First-principles data

Q: What does r²SCAN+D3(BJ) give for a 2D sheet of cadmium diiodide?
A: The ionization energy is 6.7 eV.

Task: estimate the HSEsol result for the (11$\bar{2}$0) facet of trigonal ordered In$_{0.5}$Al$_{0.5}$As [P3m1] (8.3 Å thick layer).
Answer: ionization energy 5.7 eV

Task: estimate the GGA-PBEsol result for the (001) facet of reidite (zirconium(IV) silicate) [I4$_{1}$/a] (10.5 Å thick layer).
Answer: ionization energy 7.4 eV

Task: estimate the LAK result for a sheet of HfSnSe2S2.
Answer: ionization energy 6.5 eV

Task: estimate the rev-vdW-DF2 result for a sheet of ZrPt2Se3Te3 [Cm] (1 layer) (remark: doubtful).
Answer: ionization energy 4.7 eV

Task: estimate the GGA-PBE result for the (010) surface of SnGeSi4 [Imm2] (4.0 Å film, hydrogen-capped).
Answer: ionization energy 4.8 eV

Task: estimate the GGA-PBE result for the (110) surface of Al3PN2 [Cmc21] (15.1 Å film).
Answer: ionization energy 5.7 eV

Task: estimate the HSE06@PBE result for the (100) facet of tetragonal RbLiS [P4/nmm] (8.7 Å thick layer).
Answer: ionization energy 4.4 eV

Task: estimate the HSE06@PBE result for the (110) facet of zinc blende ZnSe (6.1 Å thick layer).
Answer: ionization energy 6.4 eV
Experiment gives it an ionisation energy of 6.82 eV ((110) face, photothreshold).

Task: estimate the HSE result for the (11$\bar{2}$0) facet of trigonal CsRbTiF$_{6}$ [P3m1] (9.1 Å thick layer).
Answer: ionization energy 9.5 eV

Q: What does revPBE give for the (100) surface of BaScO2I [Cmcm] (12.1 Å film)?
A: The ionization energy is 5.6 eV.

Task: estimate the r²SCAN+rVV10 result for the (100) facet of orthorhombic TiGeO$_{4}$ [Cmmm] (12.8 Å thick layer).
Answer: ionization energy 7.9 eV

Task: estimate the GGA-PBEsol result for the (110) facet of gamma-copper monochloride (3.8 Å thick layer).
Answer: ionization energy 4.7 eV

Q: What does GGA-PBE give for the (11$\bar{2}$0) facet of rhombohedral ordered In$_{0.25}$Ga$_{0.75}$Sb [R3m] (6.7 Å thick layer)?
A: The ionization energy is 4.6 eV.

Task: estimate the LDA result for a (110)-oriented film of zinc germanium diarsenide (thickness of about 8 Å, with substitution of the outermost As by P).
Answer: ionization energy 5.2 eV

Q: What does r²SCAN give for the (10-10) surface of 2H-SiC [P63mc] (5.3 Å film, hydrogen-capped)?
A: The ionization energy is 5.3 eV.

Task: estimate the LDA result for a 2D sheet of rhombohedral Bi$_{2}$Te$_{2}$Se [R$\bar{3}$m] (1L nanosheet).
Answer: ionization energy 5.6 eV

Q: What does RPBE+D3 give for a (100)-oriented film of gallium sesquioxide (thickness of about 12 Å, with substitution of the outermost Ga by In)?
A: The ionization energy is 6.6 eV.

Q: What does PBEsol+D3(BJ) give for the (11-20) surface of Zn2AsBr [R3m] (8.1 Å film)?
A: The ionization energy is 5.2 eV.

Task: estimate the GGA-PBEsol result for the (001) facet of tetragonal lithium aluminium oxide [P4$_{1}$2$_{1}$2] (14.1 Å thick layer).
Answer: ionization energy 6.3 eV

Task: estimate the LDA result for the (11$\bar{2}$0) facet of rhombohedral ordered In$_{0.5}$Al$_{0.5}$Sb [R3m] (11.2 Å thick layer).
Answer: ionization energy 4.9 eV

Q: What does GGA-PBE give for the (11$\bar{2}$0) facet of rhombohedral InScO$_{3}$ [R3c] (8.2 Å thick layer)?
A: The ionization energy is 6.5 eV.

Task: estimate the GGA-PBE result for the (11-20) surface of InBP2 [R3m] (7.3 Å film).
Answer: ionization energy 5.1 eV

Task: estimate the PBE0@PBE result for a 2D sheet of gallium monoselenide.
Answer: ionization energy 6.7 eV

Task: estimate the HSE03 result for the (100) surface of orthorhombic MgGeN2 [Pna21] (13.8 Å film).
Answer: ionization energy 5.5 eV

Q: What does GGA-PBE give for a sheet of Hf2Zr2Te3Se3S2?
A: The ionization energy is 5.1 eV.

Q: What does GGA-PBEsol give for the (100) facet of monoclinic Ag$_{2}$AlGaAs$_{2}$I$_{2}$ [C2] (6.1 Å thick layer)?
A: The ionization energy is 4.8 eV.

Q: What does RPBE give for the (11-20) surface of CdHgSeTe [R3m] (8.9 Å film)?
A: The ionization energy is 5.2 eV.

Q: What does HSE06@PBE give for the (100) facet of orthorhombic Ba$_{2}$CdAs$_{2}$ [Cmc2$_{1}$] (6.8 Å thick layer)?
A: The ionization energy is 3.8 eV.

Q: What does r²SCAN give for a 2D sheet of Pt$_{4}$Se$_{3}$STe$_{4}$ (remark: doubtful)?
A: The ionization energy is 6.0 eV.

Task: estimate the WC result for a neutral tellurium vacancy (site 5 of 5) in a sheet of Bi$_{3}$SbSeTe$_{5}$ (20 atoms/cell) (remark: doubtful).
Answer: ionization energy 5.0 eV

Q: What does r²SCAN give for the (100) surface of BaFe2P2O8 [P-1] (4.0 Å film)?
A: The ionization energy is 4.7 eV.